r²SCAN run on scheelite-type KTcO4 finished: computed smallest direct gap = 3.72 eV
PBEsol run on monoclinic AlNbO4 finished: computed Eg = 3.57 eV
r²SCAN run on LuTiO3I (space group C2/m) finished: clamped-ion dielectric permittivity ε(∞) = 4.43
r²SCAN run on zinc blende ZnTe, (331) surface plane (remark: may be polar) finished: surface energy = 0.47 J/m2; vs observed: ZnTe (F-43m): surface energy = 0.56 J/m² ((110) face, fracture energy, fracture experiments)
r²SCAN run on tetragonal Bi4 Cd3 Cs2 Pb1 (space group P-4m2) finished: net spin moment = 0.00 μB per atom
r2SCAN+D4 run on monoclinic Hg1 S4 Sb2 (space group C2/m) finished: formation energy per atom = -0.26 eV/atom
a learned potential, harmonic, on a structure that the potential relaxed and DFT didn't run on Zr6RuPb2 (space group P-62m), element: Ru finished: lowest zone-center optical phonon frequency (MLIP, imaginary shown as negative) = 75 cm^-1, ω_max(Γ) (MLIP, no LO-TO splitting) = 200 cm^-1, minimum phonon frequency over cell-doubling q-points with a machine-learned interatomic potential (negative values denote imaginary frequencies) = 48 cm^-1, MLIP minimum phonon frequency ω_min (negative if imaginary, otherwise 0) = 0 cm^-1, upper limit of the phonon spectrum predicted by an ML potential = 223 cm^-1, first moment of the normalised phonon DOS from a machine-learned potential = 129 cm^-1
r2SCAN+rVV10 run on orthorhombic Ga1 Pr1 Sb2 (space group C222_1) (remark: 4f moments left out) finished: net spin moment = 0.00 μB per atom
r²SCAN run on LiCu (space group P4/mmm) finished: net spin moment = 0.00 μB per atom
PBE run on tetragonal Ni4 Re1 (space group I4/m) finished: ħω_p (minimum over directions) = 2.60 eV, maximum directional plasma frequency ωp,max = 3.39 eV, r.m.s. velocity on the Fermi surface = 2.51 10⁵ m/s, ρ × λ = 16.4 10⁻¹⁶ Ω m², ρλ along the best axis = 11.9 10⁻¹⁶ Ω m², product of bulk resistivity and mean free path along the least favourable axis = 20.2 10⁻¹⁶ Ω m²
r2SCAN+rVV10 run on orthorhombic K2 Mg1 Se2 (space group Ibam) finished: volume = 30.4 Å³/atom
r²SCAN run on PtCuAl4 (space group P4/mmm) finished: mass density = 6.15 g/cm³, ΔE vs. competing phases = 4 meV per atom, E_coh per atom = 4.58 eV/atom, N(EF) = 0.35 per eV per atom
phonons alone in r2SCAN, at 300 K run on Li3H2 (space group R-3m) finished: electronic mean free path ℓ at T = 300 K calculated with r²SCAN = 20.2 nm
r2SCAN with spin-orbit coupling run on trigonal As1 In3 Se3 (space group P3m1) finished: E_inv (r2SCAN, negative for inverted bands) = -0.26 eV
PBEsol, from the optical spectrum run on hexagonal Ge1 P1 Pd2 Sr2 (space group P-6m2), wavelength: 633, thickness: 10 finished: Drude plasma energy ħω_p = 5.03 eV
DD-r2SCANH run on tetragonal H4 K2 Mg1 (space group I4/mmm) finished: Eg^dir − Eg (DD-r2SCANH) = 0.39 eV
r2SCAN+rVV10 run on trigonal I1 Li1 O3 Sb2 (space group P321) finished: net spin moment = 0.00 μB per atom
r²SCAN run on La2Th2O4Te3 (space group I4/mmm) finished: volume = 22.3 Å³/atom
PBEsol with the coupling to phonons run on orthorhombic Ca1 Na1 P2 Pt2 (space group Imm2) finished: Sommerfeld constant γ = 11.80 mJ/(mol K²)
strained cells' stresses (r2SCAN) run on tetragonal Cu1 Ga1 S4 Zn2 (space group I-4), temperature: 300, bands: hse06, carriers: holes, doping: 19 finished: longitudinal modulus CL as entered in AMSET = 132 GPa
r²SCAN run on C14 Laves phase BaMg2 finished: formation energy per atom = -0.10 eV/atom; vs observed: formation enthalpy = -6.4 kJ/mol, or -0.022 eV/atom (Laves phase)
r²SCAN run on monoclinic K1 Mo2 S4 (space group C2/m) finished: mass density = 4.02 g/cm³, ΔE vs. competing phases = 13 meV per atom, E_coh per atom = 4.48 eV/atom, N(EF) = 0.16 per eV per atom
r²SCAN run on ThNbN3 (space group R3m) finished: mass density = 8.83 g/cm³, E_coh per atom = 6.82 eV/atom
r2SCAN+rVV10 run on α-GeTe finished: mass density = 6.12 g/cm³, E_coh per atom = 3.33 eV/atom; vs observed: density = 6.19 g/cm³ (rhombohedral), cohesive energy = 589 kJ/mol (heats of formation)